Calculations on holes in BaBi2F8 (space group C2/m) with r²SCAN + spin-orbit coupling yield a thermopower S with 1e+18 carriers/cm³ at 900 K of 741 μV K⁻¹, a thermopower S with 1e+19 carriers/cm³ at 900 K of 543 μV K⁻¹, a thermopower S with 1e+20 carriers/cm³ at 900 K of 345 μV K⁻¹ and a thermopower S with 1e+21 carriers/cm³ at 900 K of 151 μV K⁻¹. With r²SCAN + spin-orbit coupling, we obtain for electron transport in AuOF (space group R-3) a thermopower S with 1e+18 carriers/cm³ at 900 K of -734 μV K⁻¹, a thermopower S with 1e+19 carriers/cm³ at 900 K of -535 μV K⁻¹, a thermopower S with 1e+20 carriers/cm³ at 900 K of -337 μV K⁻¹ and a thermopower S with 1e+21 carriers/cm³ at 900 K of -136 μV K⁻¹. Calculations on positive charge carriers (holes) in Ga$_{2}$AlAsTe$_{3}$ (space group Cm) with r²SCAN + spin-orbit coupling (remark: The undoped crystal's own electrons and holes change the coefficient by 10 μV/K or more up to 10¹⁹ per cm³ at 600 K and up to 10¹⁹ at 900 K, and the second set's often at heavier doping and lower temperature too. Those values, of which some even have their sign reversed, hang on the gap, and on giving electrons and holes the same relaxation time. r2SCAN usually makes a gap too narrow. HSE06 gives these bands a gap of 0.75 eV) yield a thermopower S with 1e+18 carriers/cm³ at 900 K of -108 μV K⁻¹, a thermopower S with 1e+19 carriers/cm³ at 900 K of 95 μV K⁻¹, a thermopower S with 1e+20 carriers/cm³ at 900 K of 237 μV K⁻¹ and a thermopower S with 1e+21 carriers/cm³ at 900 K of 70 μV K⁻¹. With r²SCAN + spin-orbit coupling, we obtain for electron transport in scheelite SrWO$_{4}$ (space group I4$_{1}$/a) a thermopower S with 1e+18 carriers/cm³ at 900 K of -825 μV K⁻¹, a thermopower S with 1e+19 carriers/cm³ at 900 K of -626 μV K⁻¹, a thermopower S with 1e+20 carriers/cm³ at 900 K of -428 μV K⁻¹ and a thermopower S with 1e+21 carriers/cm³ at 900 K of -233 μV K⁻¹. With r²SCAN + spin-orbit coupling, we obtain for positive charge carriers (holes) in Cu$_{2}$CdGeTeS$_{3}$ (space group Cm) (remark: The undoped crystal's own electrons and holes change the coefficient by 10 μV/K or more up to 10¹⁸ per cm³ at 600 K and up to 10¹⁹ at 900 K, and the second set's often at heavier doping and lower temperature too. Those values, of which some even have their sign reversed, hang on the gap, and on giving electrons and holes the same relaxation time. r2SCAN usually makes a gap too narrow. HSE06 gives these bands a gap of 1.17 eV) a thermopower S with 1e+18 carriers/cm³ at 900 K of -138 μV K⁻¹, a thermopower S with 1e+19 carriers/cm³ at 900 K of 320 μV K⁻¹, a thermopower S with 1e+20 carriers/cm³ at 900 K of 350 μV K⁻¹ and a thermopower S with 1e+21 carriers/cm³ at 900 K of 172 μV K⁻¹. With HSE06 + spin-orbit coupling, we obtain for electron transport in GeSiSe$_{3}$ (space group C2/m) a thermopower S with 1e+18 carriers/cm³ at 900 K of -573 μV K⁻¹, a thermopower S with 1e+19 carriers/cm³ at 900 K of -376 μV K⁻¹, a thermopower S with 1e+20 carriers/cm³ at 900 K of -194 μV K⁻¹ and a thermopower S with 1e+21 carriers/cm³ at 900 K of -98 μV K⁻¹. With r²SCAN + spin-orbit coupling, we obtain for electron transport in RhP$_{3}$ (space group Im-3) (remark: The undoped crystal's own electrons and holes change the coefficient by 10 μV/K or more up to 10²¹ per cm³ at 300 K, up to 10²¹ at 600 K and up to 10²¹ at 900 K, and the second set's often at heavier doping and lower temperature too. Those values hang on the overlap, and on giving electrons and holes the same relaxation time. r2SCAN can close a real gap. HSE06 gives these bands no gap) a thermopower S with 1e+18 carriers/cm³ at 900 K of -13 μV K⁻¹, a thermopower S with 1e+19 carriers/cm³ at 900 K of -15 μV K⁻¹, a thermopower S with 1e+20 carriers/cm³ at 900 K of -34 μV K⁻¹ and a thermopower S with 1e+21 carriers/cm³ at 900 K of -101 μV K⁻¹. With HSE06 + spin-orbit coupling, we obtain for positive charge carriers (holes) in Ag$_{3}$CrO$_{4}$Cl (space group P4/nmm) a thermopower S with 1e+18 carriers/cm³ at 900 K of 764 μV K⁻¹, a thermopower S with 1e+19 carriers/cm³ at 900 K of 566 μV K⁻¹, a thermopower S with 1e+20 carriers/cm³ at 900 K of 367 μV K⁻¹ and a thermopower S with 1e+21 carriers/cm³ at 900 K of 168 μV K⁻¹. Calculations on positive charge carriers (holes) in GeAsS (space group Pnna) with r²SCAN + spin-orbit coupling yield a thermopower S with 1e+18 carriers/cm³ at 900 K of 780 μV K⁻¹, a thermopower S with 1e+19 carriers/cm³ at 900 K of 582 μV K⁻¹, a thermopower S with 1e+20 carriers/cm³ at 900 K of 384 μV K⁻¹ and a thermopower S with 1e+21 carriers/cm³ at 900 K of 189 μV K⁻¹. With r²SCAN + spin-orbit coupling, we obtain for holes in LuTa3O9 (space group P21/m) a thermopower S with 1e+18 carriers/cm³ at 900 K of 846 μV K⁻¹, a thermopower S with 1e+19 carriers/cm³ at 900 K of 648 μV K⁻¹, a thermopower S with 1e+20 carriers/cm³ at 900 K of 449 μV K⁻¹ and a thermopower S with 1e+21 carriers/cm³ at 900 K of 251 μV K⁻¹. With r²SCAN + spin-orbit coupling, we obtain for positive charge carriers (holes) in Ba$_{2}$InSbS$_{5}$ (space group Cmc2$_{1}$) a thermopower S with 1e+18 carriers/cm³ at 900 K of 683 μV K⁻¹, a thermopower S with 1e+19 carriers/cm³ at 900 K of 486 μV K⁻¹, a thermopower S with 1e+20 carriers/cm³ at 900 K of 289 μV K⁻¹ and a thermopower S with 1e+21 carriers/cm³ at 900 K of 100 μV K⁻¹. With HSE06 + spin-orbit coupling, we obtain for positive charge carriers (holes) in PbP$_{7}$ (space group P2$_{1}$/c) a thermopower S with 1e+18 carriers/cm³ at 900 K of 608 μV K⁻¹, a thermopower S with 1e+19 carriers/cm³ at 900 K of 415 μV K⁻¹, a thermopower S with 1e+20 carriers/cm³ at 900 K of 224 μV K⁻¹ and a thermopower S with 1e+21 carriers/cm³ at 900 K of 55 μV K⁻¹. With r²SCAN + spin-orbit coupling, we obtain for electron transport in CaO$_{2}$ (space group I4/mmm) a thermopower S with 1e+18 carriers/cm³ at 900 K of -852 μV K⁻¹, a thermopower S with 1e+19 carriers/cm³ at 900 K of -654 μV K⁻¹, a thermopower S with 1e+20 carriers/cm³ at 900 K of -456 μV K⁻¹ and a thermopower S with 1e+21 carriers/cm³ at 900 K of -268 μV K⁻¹. Calculations on positive charge carriers (holes) in LaGa$_{3}$(BO$_{3}$)$_{4}$ (space group R32) with r²SCAN + spin-orbit coupling (remark: The holes are so heavy that they may hop rather than move in bands, which the calculation assumes) yield a thermopower S with 1e+18 carriers/cm³ at 900 K of 805 μV K⁻¹, a thermopower S with 1e+19 carriers/cm³ at 900 K of 607 μV K⁻¹, a thermopower S with 1e+20 carriers/cm³ at 900 K of 408 μV K⁻¹ and a thermopower S with 1e+21 carriers/cm³ at 900 K of 205 μV K⁻¹. Calculations on holes in K3VO3S (space group P21/m) with HSE06 + spin-orbit coupling (remark: The holes are so heavy that they may hop rather than move in bands, which the calculation assumes) yield a thermopower S with 1e+18 carriers/cm³ at 900 K of 812 μV K⁻¹, a thermopower S with 1e+19 carriers/cm³ at 900 K of 613 μV K⁻¹, a thermopower S with 1e+20 carriers/cm³ at 900 K of 414 μV K⁻¹ and a thermopower S with 1e+21 carriers/cm³ at 900 K of 213 μV K⁻¹. With HSE06 + spin-orbit coupling, we obtain for electron transport in CdSnAsP (space group R3m) a thermopower S with 1e+18 carriers/cm³ at 900 K of -33 μV K⁻¹, a thermopower S with 1e+19 carriers/cm³ at 900 K of -50 μV K⁻¹ and a thermopower S with 1e+20 carriers/cm³ at 900 K of -98 μV K⁻¹.